Calculated properties

Compound	Symmetry	System	Theory	Result
hexagonal MnTe	-	same cell size and shape as CrTe	DFT-PBE	avg. NN distance r$_{NN}$ 2.854 Å; mean Mn-site bond distance (CN = 8) 2.925 Å
Cu$_{2}$InGaO$_{4}$	P2/m	-3% [100] uniaxial strain, lateral dimensions fixed	DFT (LDA)	avg. NN distance r$_{NN}$ 1.859 Å; min. In–1NN distance 2.118 Å; largest In–ligand distance in the first coordination shell 2.128 Å
Pb$_{3}$STe$_{2}$	I4/mmm	(001) biaxial strain, ε$_{∥}$ = +1.6%, ε$_{⊥}$ = 0	DFT-r2SCAN	avg. NN distance r$_{NN}$ 3.079 Å; min. S–1NN distance 2.954 Å; largest S–ligand distance in the first coordination shell 3.243 Å
Ga$_{5}$Al$_{3}$P$_{4}$As$_{4}$	R3m	(10-10) biaxial strain, ε$_{∥}$ = +2%, ε$_{⊥}$ = 0	DFT-PBEsol	avg. NN distance r$_{NN}$ 2.421 Å; min. As–1NN distance 2.443 Å; largest As–ligand distance in the first coordination shell 2.500 Å
PbGe$_{2}$SiO$_{8}$	Cmm2	same cell size and shape as WGe$_{2}$SiO$_{8}$	DFT-PBEsol	avg. NN distance r$_{NN}$ 1.837 Å; mean Pb-site bond distance (CN = 6) 2.085 Å
GeSi$_{9}$	Cm	same cell size and shape as SnSi$_{9}$	DFT-PBE	avg. NN distance r$_{NN}$ 2.409 Å; mean Ge-site bond distance (CN = 4) 2.456 Å
Na$_{2}$Al$_{2}$SiSb	P4mm	same cell size and shape as Na$_{2}$Al$_{2}$SiGe	DFT-PBE	avg. NN distance r$_{NN}$ 2.741 Å; mean Sb-site bond distance (CN = 4) 2.804 Å
Hf$_{2}$Sn$_{2}$TeS$_{3}$Se$_{4}$	-	2D form, +1% equibiaxial in-plane strain	DFT-PBE	avg. NN distance r$_{NN}$ 2.592 Å; geometric thickness (center to center of the outermost atoms) 3.354 Å; min. Hf–1NN distance 2.440 Å; largest Hf–ligand distance in the first coordination shell 3.011 Å
Sr$_{4}$As$_{2}$O	I4/mmm	+3% [110] uniaxial strain, lateral dimensions fixed	DFT-PBEsol	avg. NN distance r$_{NN}$ 2.736 Å; min. Sr–1NN distance 2.445 Å; largest Sr–ligand distance in the first coordination shell 3.105 Å
ScAl$_{5}$N$_{6}$	C2/m	+2% [010] uniaxial strain, lateral dimensions fixed	DFT-PBEsol	avg. NN distance r$_{NN}$ 2.015 Å; min. Sc–1NN distance 2.152 Å; largest Sc–ligand distance in the first coordination shell 2.161 Å
PbSb2O6-type CaSb$_{2}$O$_{6}$	P-31m	+2.25% [1-100] uniaxial strain, lateral dimensions fixed	DFT-PBEsol	avg. NN distance r$_{NN}$ 2.054 Å; min. Ca–1NN distance 2.403 Å; largest Ca–ligand distance in the first coordination shell 2.431 Å
PdPtGe	Amm2	+3.6% [010]/[001] shear strain	DFT-PBEsol	avg. NN distance r$_{NN}$ 2.497 Å; min. Pd–1NN distance 2.425 Å; largest Pd–ligand distance in the first coordination shell 2.921 Å